The etch step (*O)3SiF + ClF3(g) → (*O)2SiF2 + *OClF2 (ClF3 breaking the Si-O back bond) on a-SiO2 with 4.1 F atoms/nm² (at the Si atom initially bonded to one F (1.56 Å) and three O (1.61, 1.62, 1.64 Å), 1.64 Å bond cleaved, 1.45 nm² surface cell) was studied in rev-vdW-DF2//r²SCAN+rVV10 (remark: not checked against measurements; one patch of a glass that a learned potential made; one site of one small amorphous model; the surface is metastable, as it has a lower form), where its adsorption energy ΔE_ads of the unreacted species (more negative = more strongly bound) equals -0.43 eV, its product energy minus the sum of the isolated reactant energies equals -1.22 eV and its reaction energy from separated reactants to product at the most favorable site found equals -1.85 eV.